Simulation summary

compound, space group, system, functional, remark, result
an adlayer of atomic P on Rh(111), -, 1.01 nm² cell, rev-vdW-DF2, -, "work function at a coverage of 7.9 per nm² 5.23 eV; mean net charge per adsorbate from Bader analysis, coverage 7.9 per nm² 0.18 e; work function at a coverage of 9.9 per nm² 5.20 eV; mean net charge per adsorbate from Bader analysis, coverage 9.9 per nm² 0.16 e; work function at a coverage of 11.9 per nm² 5.20 eV; mean net charge per adsorbate from Bader analysis, coverage 11.9 per nm² 0.14 e"
isolated Mo adatom on Co(0001) covered with 0.25 ML of N, -, -, RPBE, "the adatom is metastable, as it's lower once it enters or rearranges the surface; the added element's arrangement is assumed", "minimum adatom–N distance in the ground-state adsorption geometry 1.86 Å; vertical distance above the outermost atom of the clean surface, at the minimum-energy site 0.97 Å; Bader charge at the preferred adsorption site 1.15 e; magnitude of the adatom's Hirshfeld magnetic moment (spin only) at the lowest-energy site 0.15 Bohr magnetons"
Ir, Fm-3m, "freestanding 4.04-nm-thick (100)-oriented thin film, 21-atomic-layer-thick film", DFT-r2SCAN, this method missed its lab check on elements' work functions, work function 5.65 eV
a-Si3N4 with 4.3 NH2/nm² and 4.3 NH/nm², -, "dicarbonyl(cyclopentadienyl)(ethyl)ruthenium adsorbed on a full inhibitor layer of acetic acid (bound by AcOH + NH2* → C2H3O2* + NH3; 4.3 per nm²), less one molecule per cell,, 1.16 nm² supercell", transition-state theory on rev-vdW-DF2//r²SCAN+rVV10, not checked against measurements; one patch of a glass that a learned potential made; the slab has a lower form; with estimated vibrations, "Arrhenius desorption activation energy of the intact molecule at 250 °C 0.61 eV; lg(k_des/s⁻¹), molecular desorption, T = 150 °C 10.7; lg(k_des/s⁻¹), molecular desorption, T = 250 °C 12.1; lg(k_des/s⁻¹), molecular desorption, T = 350 °C 13.0"
gas-phase dissociative electron attachment e⁻ + ZrMeF3 → ZrMeF2 + F⁻, -, -, ωB97M-V//ωB97X-D3(BJ), not checked against measurements, thermodynamic threshold (T = 0 K) 3.52 eV
gaseous Mo(CO)3(PMe3), -, name: tricarbonyl(trimethylphosphine)molybdenum, ωB97M-V without VV10//ωB97X-D3(BJ), not checked against measurements, static isotropic electronic polarizability α_iso 23.4 Å³
vapor-phase ligand metathesis of ZrF4 with AlI3 giving ZrF3I and AlFI2, -, -, collision-limit rate theory on PW6B95-D3(BJ)//ωB97X-D3(BJ), "not checked against measurements; no saddle was found, and the real rate may be far lower; the pair may be trapped as a complex", log10 of an upper limit on the rate constant (cm³ molecule⁻¹ s⁻¹) at 100 °C in the high-pressure limit -9.9; log10 of an upper limit on the rate constant (cm³ molecule⁻¹ s⁻¹) at 200 °C in the high-pressure limit -9.8; log10 of an upper limit on the rate constant (cm³ molecule⁻¹ s⁻¹) at 300 °C in the high-pressure limit -9.7; log10 of an upper limit on the rate constant (cm³ molecule⁻¹ s⁻¹) at 400 °C in the high-pressure limit -9.6
elementary step CH2CCH2* + * → CH2CCH* + H* on NiSi2(111) with Si termination, -, -, rev-vdW-DF2, -, "C-H separation at the saddle point for the dissociating bond 1.90 Å; ν‡ (magnitude of the imaginary frequency, fixed slab) 924 cm-1; transition-state net Bader charge of the adsorbate -2.17 e; zero-point vibrational energy correction to the forward reaction barrier -0.20 eV"
transition state in the aqueous cleavage of the Si-O bond of Si(OSiH3)2(CH3)-OSiH3 (a cluster model of a low-k organosilicate) by two HF, -, "3 further explicit waters, etchant at 1 mol/L, its parts already together, direct path with no adduct; at this point: Si-F forms, Si-O breaks and 5 H transfers", B3LYP-D4/C-PCM, -, distance between the central Si and the leaving O 1.802 Å; magnitude of the unstable-mode frequency 317 cm-1; Si···F distance for the bond being formed 1.839 Å; ∠(incoming group···central atom–leaving group) 176 deg
the reaction AlH2(CH3)* → AlH(CH3)* + H* on Al/Ni-terminated NiAl(110), -, -, RPBE//rev-vdW-DF2, this method puts whole depositions too far uphill, "surface reaction energy ΔE, each adsorbate in its own cell -0.24 eV"
short-circuited Pt(111)/wurtzite AlN(0001)/Pt(111) capacitor, -, "10 cation layers thick, fcc Pt strained to match the film, abrupt interfaces, single domain, layers numbered along the polarization direction", r²SCAN+rVV10, not checked against measurements; an electrode reconstructed, cation ⟨q_Bader⟩ in cation layer 7 2.40 e; cation ⟨q_Bader⟩ in cation layer 8 2.40 e; cation ⟨q_Bader⟩ in cation layer 9 2.40 e; cation ⟨q_Bader⟩ in cation layer 10 2.35 e
Ru(0001)-(2×2) with 0.25 ML of O in hcp sites, -, "O atom (bonded to H and S; donating an H bond to O) of intact adsorbed MeSO3H, adsorbate coverage of 0.99 per nm²", RPBE ΔSCF on r²SCAN+rVV10 geometries, "its lab check passed, but had no case like this; at best metastable, as a reacted form is lower", BE(O 1s) relative to the Fermi edge with single-line experimental calibration 533.02 eV
2H-WSe2 (P63/mmc) with As on 2.08% of the Se sites (6.7×10²⁰ cm⁻³), -, "bulk layered crystal, periodic array of neutral dopants, at the undoped r2SCAN+rVV10 lattice, no spin-orbit coupling", r²SCAN on r²SCAN+rVV10 geometries, the same calculation in HSE06 missed its lab check, computed doped-minus-undoped band gap difference using the host-like band edges -0.051 eV
gaseous Si(iBu)F2, -, name: difluoro(isobutyl)silicon, binary-encounter-Bethe (BEB) theory on Hartree-Fock orbitals with an ωB97M-V threshold, not checked against measurements, peak electron-impact TICS 14.4 Å²; E(σ_max) for electron-impact ionization 84 eV
alpha-Al2O3, R-3c, "Si_i migration, path: the lowest for long-range travel, charge +4", DFT-r2SCAN, depends on the cell's size; a rival form or path lies close; not checked against measurements, "lowest principal component of the activation elastic dipole tensor, transition state minus the orientation average of the ground state (positive if the crystal expands) 1.2 eV; second-largest eigenvalue of the migration dipole tensor P_sad − ⟨P_gs⟩, ground state averaged over its orientations, positive sign for dilation 9.4 eV; ΔP_max, largest principal elastic dipole of the transition state after subtracting the orientation-averaged ground-state dipole (positive for dilatation of the crystal) 17.3 eV"
Al3Hf, I4/mmm, "interstitial Al, Al-Al dumbbell on Al's site, oriented about ⟨001⟩, D022 structure", r²SCAN + dilute-defect thermodynamics with r²SCAN vibrations, not checked against measurements, "log10 c_eq (per lattice site) at 400 °C, stoichiometric composition -7.5; lg c_d at thermal equilibrium, 400 °C, +0.2 at.% Al off stoichiometry, c_d per lattice site -4.2; lg c_d at thermal equilibrium, 400 °C, +0.2 at.% Hf off stoichiometry, c_d per lattice site -8.8"